Relaxed structures from a DFT study of P on As's site at the Ga core of the perfect 60° dislocation in GaAs (F-43m)

They can include metastable forms and reference structures, such as a clean host or a free molecule. Learned potentials proposed many of the starting structures, and made any amorphous part.

The defect in the dipole's cell (As287Ga288P, charge +2), relaxed in r2SCAN:
576
Lattice="18.9511 -19.7375 -0.8986 22.6495 19.7375 0.508 0 0 16.0337" pbc="T T T"
As 24.837 -0.433 -0.232
As 23.014 -3.706 0.008
Ga 18.337 -2.875 -0.01
Ga 25.322 -2.87 0.013
Ga 23.186 -6.171 0.138
As 16.095 -3.749 0.079
As 20.643 -16.859 0.21
Ga 23.023 -16.023 0.206
As 23.19 -13.556 0.236
As 25.609 -10.27 0.229
Ga 20.931 -9.451 0.22
As 20.876 -6.989 0.159
As 27.96 -6.914 0.204
Ga 16.27 -6.191 0.218
As 30.329 -3.415 0.173
Ga 16.117 -16.038 0.265
As 16.275 -13.583 0.328
Ga 25.555 -12.762 0.25
Ga 18.58 -12.741 0.264
As 18.626 -10.284 0.266
Ga 27.956 -9.435 0.269
Ga 30.298 -5.978 0.265
Ga 14.071 -9.481 0.384
As 14.013 -7.057 0.387
Ga 11.644 -3.011 0.408
As 11.137 -0.638 0.38
As 11.787 -10.29 0.514
Ga 32.868 -2.739 0.494
Ga 9.476 -6.367 0.62
As 7.163 -7.05 0.726
As 9.471 -3.985 0.749
As 40.425 -0.436 0.665
As 33.49 -0.318 0.736
Ga 35.901 0.442 0.692
As 36.454 2.865 0.839
Ga 5.172 -2.853 0.878
Ga 1.195 0.441 1.048
Ga 32.138 3.966 1.01
Ga 34.445 7.042 0.962
As 5.708 -0.438 1.073
Ga 8.131 0.337 1.068
As 8.82 2.748 1.138
As 32.132 6.354 1.065
As 29.902 3.108 1.154
Ga 27.565 7.072 1.244
Ga 29.816 10.279 1.165
Ga 11.356 3.456 1.266
As 11.315 6.006 1.25
Ga 13.65 6.927 1.328
As 13.657 9.448 1.275
As 27.524 9.493 1.26
Ga 16.002 10.272 1.349
Ga 25.333 13.589 1.341
Ga 25.457 3.73 1.416
As 18.405 6.152 1.41
As 25.318 6.178 1.356
Ga 20.712 6.98 1.407
As 20.67 9.443 1.378
Ga 22.974 10.278 1.353
As 23.029 12.737 1.382
As 16.064 12.76 1.354
Ga 18.423 13.555 1.397
As 25.506 16.042 1.423
As 14.446 -0.535 1.544
As 16.253 2.837 1.465
As 23.216 2.858 1.511
Ga 18.557 3.686 1.496
As 18.622 16.021 1.459
Ga 20.994 16.862 1.466
As 21.372 -0.438 1.749
Ga 16.678 0.391 1.669
Ga 23.635 0.42 1.733
As 28.276 -0.361 1.765
As 19.517 -3.712 2.018
Ga 21.798 -2.88 1.982
As 26.607 -3.656 2.061
Ga 14.93 -2.919 2.064
Ga 28.955 -2.77 2.118
Ga 30.27 0.899 2.074
Ga 19.532 -16.023 2.22
Ga 22.041 -12.732 2.24
As 22.095 -10.266 2.227
Ga 24.427 -9.451 2.223
As 17.422 -7.01 2.224
As 24.391 -6.975 2.158
Ga 19.703 -6.169 2.154
Ga 26.719 -6.135 2.184
As 17.196 -16.884 2.259
As 19.71 -13.563 2.263
Ga 15.182 -12.73 2.345
As 29.119 -10.314 2.292
Ga 17.487 -9.458 2.274
As 31.474 -6.879 2.302
As 15.202 -10.294 2.375
Ga 12.873 -6.262 2.407
As 12.745 -3.849 2.394
Ga 10.642 -9.521 2.54
Ga 33.853 -6.122 2.453
As 34.013 -3.637 2.504
As 10.615 -7.122 2.598
Ga 36.447 -2.864 2.568
As 36.965 -0.432 2.685
Ga 39.346 0.418 2.675
Ga 6.076 -6.206 2.753
Ga 8.463 -3.088 2.793
Ga 32.571 0.726 2.792
As 6.162 -3.776 2.859
Ga 35.46 3.788 2.862
As 35.54 6.21 2.947
As 2.27 -0.413 3.047
As 33.17 3.083 2.985
As 9.048 -0.722 3.094
Ga 4.647 0.439 3.076
As 5.203 2.866 3.107
Ga 7.652 3.625 3.136
Ga 30.999 7.115 3.092
As 30.966 9.516 3.149
Ga 28.766 3.904 3.174
As 7.76 6.116 3.161
As 28.719 6.311 3.233
Ga 10.139 6.894 3.233
As 12.667 2.71 3.309
As 24.115 9.451 3.349
Ga 12.487 10.325 3.256
Ga 26.395 10.303 3.28
As 26.428 12.74 3.33
Ga 13.147 0.244 3.427
As 26.603 2.91 3.433
Ga 14.988 3.64 3.425
As 14.878 6.125 3.356
As 21.884 6.157 3.417
Ga 17.206 6.966 3.4
Ga 24.166 7 3.364
As 17.18 9.444 3.363
Ga 19.508 10.262 3.382
As 19.573 12.729 3.399
Ga 21.901 13.563 3.394
Ga 24.433 16.89 3.44
As 19.769 2.857 3.526
Ga 22.046 3.701 3.5
As 22.099 16.023 3.462
As 17.902 -0.44 3.72
Ga 20.168 0.411 3.714
Ga 27.05 0.494 3.725
As 24.827 -0.434 3.783
As 23.016 -3.707 4.017
Ga 18.337 -2.875 3.999
Ga 25.326 -2.872 4.021
Ga 23.185 -6.172 4.146
As 16.095 -3.748 4.088
As 20.642 -16.859 4.218
Ga 23.023 -16.023 4.214
As 23.19 -13.556 4.244
As 25.608 -10.272 4.238
Ga 20.931 -9.451 4.229
As 20.876 -6.989 4.167
As 27.96 -6.919 4.213
Ga 16.271 -6.19 4.227
As 30.338 -3.435 4.196
Ga 16.119 -16.037 4.274
As 16.277 -13.582 4.337
Ga 25.555 -12.763 4.259
Ga 18.581 -12.741 4.273
As 18.626 -10.283 4.275
Ga 27.955 -9.438 4.278
Ga 30.302 -5.991 4.279
Ga 14.072 -9.48 4.393
As 14.013 -7.056 4.395
Ga 11.644 -3.01 4.417
As 11.137 -0.637 4.391
As 11.787 -10.288 4.523
Ga 32.876 -2.743 4.502
Ga 9.477 -6.366 4.628
As 7.164 -7.049 4.735
As 40.424 -0.435 4.672
As 33.504 -0.322 4.75
Ga 35.911 0.441 4.703
As 9.471 -3.984 4.757
As 36.458 2.866 4.848
Ga 5.173 -2.853 4.887
Ga 32.141 3.969 5.019
Ga 34.446 7.044 4.971
As 5.709 -0.437 5.082
Ga 8.133 0.337 5.076
Ga 1.194 0.442 5.055
As 8.82 2.748 5.147
As 32.133 6.357 5.075
As 29.905 3.11 5.161
Ga 29.816 10.281 5.174
Ga 11.356 3.456 5.274
As 11.315 6.006 5.258
Ga 13.65 6.927 5.335
Ga 27.566 7.074 5.255
As 13.656 9.448 5.282
As 27.524 9.495 5.27
Ga 25.333 13.589 5.349
Ga 25.453 3.739 5.431
As 18.406 6.152 5.419
As 25.316 6.184 5.368
Ga 20.713 6.98 5.416
As 20.67 9.443 5.387
Ga 16.001 10.271 5.357
Ga 22.975 10.277 5.361
As 23.03 12.736 5.39
As 16.064 12.76 5.362
Ga 18.423 13.556 5.405
As 25.507 16.042 5.431
As 16.254 2.837 5.473
As 23.215 2.858 5.521
Ga 18.558 3.686 5.505
As 18.621 16.022 5.467
Ga 20.994 16.863 5.474
As 14.447 -0.535 5.553
Ga 16.681 0.391 5.678
Ga 23.629 0.419 5.746
As 21.368 -0.439 5.761
As 28.274 -0.359 5.791
As 19.517 -3.712 6.026
Ga 21.799 -2.881 5.991
As 26.606 -3.657 6.07
Ga 14.93 -2.919 6.072
Ga 28.952 -2.772 6.129
Ga 30.271 0.9 6.078
Ga 19.533 -16.023 6.229
Ga 22.041 -12.732 6.248
As 22.095 -10.266 6.236
Ga 24.426 -9.452 6.231
As 17.422 -7.01 6.232
As 24.391 -6.975 6.167
Ga 19.703 -6.169 6.163
Ga 26.719 -6.138 6.192
As 17.198 -16.884 6.268
As 19.71 -13.563 6.272
As 29.119 -10.316 6.301
Ga 17.487 -9.458 6.283
As 31.476 -6.886 6.315
Ga 15.183 -12.729 6.354
As 15.202 -10.294 6.384
Ga 12.873 -6.261 6.416
As 12.745 -3.849 6.403
Ga 10.642 -9.52 6.549
Ga 33.854 -6.124 6.462
As 34.015 -3.639 6.514
As 10.615 -7.122 6.607
Ga 36.45 -2.865 6.577
As 36.969 -0.433 6.697
Ga 39.349 0.418 6.685
Ga 6.076 -6.206 6.763
Ga 8.462 -3.088 6.802
Ga 32.573 0.726 6.796
As 6.162 -3.776 6.868
Ga 35.462 3.789 6.87
As 33.172 3.083 6.993
As 35.541 6.211 6.955
As 9.048 -0.722 7.104
As 2.27 -0.413 7.055
Ga 4.647 0.439 7.083
As 5.202 2.866 7.116
Ga 7.651 3.625 7.145
Ga 30.999 7.115 7.101
Ga 28.767 3.902 7.183
As 7.759 6.115 7.17
As 28.72 6.309 7.243
Ga 10.139 6.893 7.242
As 30.966 9.516 7.157
As 12.667 2.71 7.318
Ga 12.488 10.321 7.267
Ga 26.395 10.305 7.289
As 26.427 12.741 7.338
Ga 13.147 0.244 7.435
As 26.603 2.909 7.443
Ga 14.988 3.641 7.434
As 14.878 6.126 7.364
As 21.884 6.157 7.426
Ga 17.206 6.967 7.409
Ga 24.165 7 7.377
As 17.179 9.444 7.371
As 24.114 9.452 7.36
Ga 19.508 10.263 7.39
As 19.572 12.73 7.407
Ga 21.901 13.563 7.402
Ga 24.433 16.891 7.448
As 19.769 2.857 7.535
Ga 22.046 3.701 7.51
As 22.099 16.023 7.47
As 17.902 -0.44 7.73
Ga 20.169 0.411 7.727
As 24.828 -0.434 7.795
Ga 27.05 0.494 7.752
As 23.016 -3.707 8.025
Ga 18.337 -2.875 8.007
Ga 25.326 -2.872 8.031
As 16.095 -3.749 8.096
As 20.642 -16.859 8.227
Ga 23.023 -16.023 8.223
As 25.608 -10.272 8.246
Ga 20.931 -9.452 8.237
As 20.876 -6.989 8.176
As 27.96 -6.919 8.222
Ga 16.271 -6.191 8.235
Ga 23.185 -6.171 8.155
As 30.338 -3.435 8.205
Ga 16.12 -16.037 8.283
As 16.276 -13.582 8.346
As 23.19 -13.557 8.253
Ga 25.555 -12.763 8.268
Ga 18.581 -12.741 8.282
As 18.626 -10.283 8.283
Ga 27.955 -9.438 8.286
Ga 30.301 -5.991 8.288
Ga 14.072 -9.48 8.402
As 14.013 -7.057 8.404
Ga 11.644 -3.01 8.425
As 11.137 -0.637 8.4
As 11.787 -10.289 8.531
Ga 32.875 -2.743 8.511
Ga 9.476 -6.366 8.637
As 7.163 -7.05 8.744
As 40.425 -0.436 8.682
Ga 35.91 0.441 8.711
As 9.471 -3.984 8.766
As 33.502 -0.321 8.757
Ga 5.172 -2.853 8.895
As 36.459 2.865 8.856
Ga 32.14 3.968 9.026
Ga 34.446 7.043 8.979
As 5.708 -0.437 9.09
Ga 8.132 0.338 9.085
Ga 1.195 0.441 9.064
As 32.133 6.356 9.083
As 8.82 2.748 9.155
As 29.905 3.107 9.17
Ga 29.816 10.28 9.183
Ga 11.356 3.456 9.283
As 11.315 6.006 9.268
Ga 13.65 6.927 9.345
Ga 27.564 7.074 9.263
As 13.656 9.449 9.294
As 27.523 9.494 9.278
Ga 25.457 3.73 9.446
As 18.405 6.152 9.427
As 25.317 6.178 9.379
Ga 20.712 6.98 9.424
As 20.669 9.443 9.395
Ga 16.001 10.271 9.366
Ga 22.974 10.279 9.369
As 23.029 12.738 9.398
As 16.064 12.76 9.372
Ga 18.423 13.556 9.414
Ga 25.332 13.589 9.358
As 25.506 16.042 9.44
As 16.253 2.837 9.482
As 23.215 2.857 9.531
Ga 18.557 3.687 9.513
As 18.622 16.021 9.477
Ga 20.995 16.863 9.483
As 14.446 -0.536 9.561
Ga 16.678 0.391 9.686
As 21.374 -0.437 9.773
As 28.276 -0.358 9.82
Ga 23.637 0.42 9.761
As 19.517 -3.712 10.034
Ga 21.798 -2.88 9.999
As 26.607 -3.655 10.08
Ga 14.93 -2.92 10.081
Ga 28.956 -2.769 10.139
Ga 30.273 0.901 10.096
Ga 19.533 -16.023 10.238
As 22.095 -10.266 10.245
Ga 24.427 -9.451 10.24
As 17.422 -7.01 10.241
As 24.391 -6.975 10.175
Ga 19.703 -6.169 10.171
Ga 26.719 -6.135 10.2
As 17.197 -16.884 10.277
As 19.71 -13.563 10.281
Ga 22.041 -12.732 10.257
As 29.119 -10.314 10.31
Ga 17.487 -9.459 10.292
As 31.474 -6.878 10.329
Ga 15.182 -12.73 10.362
As 15.202 -10.295 10.392
Ga 12.873 -6.263 10.424
As 12.745 -3.85 10.411
Ga 33.853 -6.123 10.471
As 34.014 -3.638 10.523
Ga 10.641 -9.521 10.557
As 10.615 -7.123 10.615
Ga 36.449 -2.865 10.586
As 36.968 -0.433 10.706
Ga 39.348 0.418 10.694
Ga 6.075 -6.206 10.771
Ga 8.462 -3.088 10.81
Ga 32.576 0.726 10.805
As 6.161 -3.776 10.877
Ga 35.462 3.788 10.878
As 33.173 3.082 11
As 35.541 6.21 10.964
As 9.046 -0.722 11.112
As 2.27 -0.413 11.064
Ga 4.647 0.439 11.092
As 5.202 2.866 11.124
Ga 30.998 7.112 11.109
Ga 7.651 3.625 11.154
Ga 28.761 3.902 11.19
As 7.759 6.116 11.178
As 28.718 6.309 11.25
As 30.966 9.514 11.166
As 12.667 2.71 11.326
Ga 10.139 6.894 11.251
Ga 12.487 10.326 11.277
Ga 26.395 10.304 11.297
As 26.427 12.741 11.347
Ga 13.147 0.243 11.444
Ga 14.988 3.64 11.442
As 14.878 6.125 11.373
As 21.883 6.157 11.434
Ga 17.206 6.966 11.417
Ga 24.163 7.003 11.383
As 17.179 9.444 11.38
As 24.113 9.454 11.367
Ga 19.508 10.262 11.398
As 19.572 12.729 11.416
Ga 21.901 13.563 11.411
As 19.767 2.857 11.543
As 26.608 2.889 11.459
Ga 22.045 3.701 11.519
As 22.099 16.023 11.479
Ga 24.433 16.891 11.457
As 17.899 -0.441 11.737
Ga 20.164 0.411 11.733
As 24.842 -0.43 11.811
Ga 27.084 0.469 11.815
As 23.014 -3.706 12.033
Ga 18.336 -2.876 12.015
Ga 25.322 -2.868 12.038
As 16.094 -3.75 12.104
As 20.642 -16.859 12.236
Ga 23.023 -16.023 12.231
Ga 20.931 -9.451 12.246
As 20.876 -6.989 12.185
As 27.96 -6.915 12.23
Ga 16.269 -6.192 12.244
Ga 23.186 -6.17 12.163
As 30.33 -3.412 12.222
Ga 16.118 -16.038 12.292
As 23.19 -13.556 12.261
Ga 25.555 -12.762 12.276
Ga 18.58 -12.741 12.291
As 18.626 -10.284 12.292
As 25.609 -10.27 12.255
Ga 27.956 -9.435 12.295
Ga 30.297 -5.978 12.303
As 16.276 -13.583 12.354
Ga 14.069 -9.483 12.41
As 14.012 -7.059 12.412
Ga 11.644 -3.011 12.433
As 11.137 -0.638 12.407
As 11.784 -10.293 12.539
Ga 32.874 -2.739 12.519
Ga 9.476 -6.367 12.645
As 40.424 -0.436 12.691
Ga 35.909 0.441 12.721
As 7.163 -7.05 12.752
As 9.471 -3.985 12.774
As 33.501 -0.321 12.767
Ga 5.172 -2.853 12.904
As 36.457 2.864 12.865
Ga 32.134 3.955 13.034
Ga 34.44 7.037 12.988
As 5.707 -0.438 13.099
Ga 8.131 0.337 13.093
Ga 1.194 0.441 13.073
As 32.127 6.345 13.091
As 8.82 2.748 13.164
As 29.897 3.091 13.173
Ga 29.816 10.28 13.191
Ga 11.356 3.456 13.291
As 11.315 6.006 13.276
Ga 27.565 7.073 13.271
As 13.657 9.448 13.301
As 27.523 9.493 13.286
Ga 25.455 3.738 13.444
As 18.405 6.152 13.436
As 25.315 6.184 13.384
Ga 13.65 6.926 13.353
Ga 20.712 6.98 13.432
As 20.669 9.443 13.403
Ga 16.002 10.272 13.375
Ga 22.974 10.279 13.378
As 23.029 12.737 13.407
As 16.064 12.76 13.38
Ga 18.423 13.556 13.422
Ga 25.332 13.589 13.366
As 25.506 16.042 13.448
As 16.253 2.837 13.49
As 23.216 2.857 13.538
Ga 18.557 3.686 13.521
As 18.621 16.021 13.485
Ga 20.994 16.863 13.491
As 14.446 -0.536 13.569
Ga 16.678 0.391 13.694
As 21.365 -0.439 13.777
P 28.28 -0.337 13.823
Ga 23.625 0.417 13.763
As 19.516 -3.713 14.043
Ga 21.797 -2.881 14.007
As 26.606 -3.638 14.085
Ga 14.93 -2.92 14.089
Ga 28.928 -2.693 14.132
Ga 30.226 0.869 14.083
Ga 19.533 -16.022 14.246
Ga 24.429 -9.446 14.248
As 17.421 -7.011 14.249
As 24.396 -6.967 14.184
Ga 19.702 -6.17 14.18
Ga 26.726 -6.124 14.209
As 17.197 -16.885 14.285
As 19.711 -13.563 14.289
Ga 22.042 -12.73 14.265
As 22.097 -10.263 14.253
As 29.119 -10.315 14.318
Ga 17.485 -9.46 14.3
As 31.476 -6.881 14.332
Ga 15.178 -12.734 14.37
As 15.2 -10.297 14.401
Ga 12.873 -6.263 14.432
As 12.745 -3.85 14.419
Ga 33.854 -6.121 14.479
As 34.012 -3.636 14.532
Ga 10.641 -9.522 14.565
As 10.615 -7.123 14.623
Ga 36.447 -2.865 14.595
As 36.967 -0.433 14.715
Ga 39.347 0.418 14.703
Ga 6.075 -6.207 14.779
Ga 8.462 -3.088 14.818
Ga 32.54 0.713 14.805
As 6.161 -3.776 14.885
Ga 35.451 3.78 14.886
As 33.158 3.068 15.01
As 35.536 6.204 14.972
As 9.046 -0.722 15.12
As 2.269 -0.414 15.072
Ga 4.647 0.439 15.101
As 5.202 2.866 15.133
Ga 30.998 7.112 15.116
Ga 7.651 3.625 15.162
Ga 28.767 3.897 15.197
As 7.76 6.116 15.186
As 30.966 9.514 15.173
As 12.667 2.71 15.335
As 28.72 6.305 15.257
Ga 10.139 6.894 15.259
Ga 12.487 10.323 15.283
Ga 26.395 10.304 15.305
As 26.606 2.897 15.45
As 14.878 6.125 15.381
As 21.883 6.158 15.442
Ga 17.206 6.966 15.426
Ga 24.164 7.002 15.391
As 17.18 9.444 15.388
As 24.114 9.453 15.376
Ga 19.508 10.262 15.407
As 19.573 12.729 15.424
As 26.427 12.741 15.355
Ga 21.901 13.563 15.419
Ga 13.147 0.243 15.452
Ga 14.988 3.64 15.451
Ga 22.045 3.701 15.524
As 22.099 16.023 15.487
Ga 24.433 16.89 15.466
As 19.768 2.857 15.551
As 17.9 -0.441 15.746
Ga 20.164 0.411 15.741
Ga 27.071 0.475 15.715
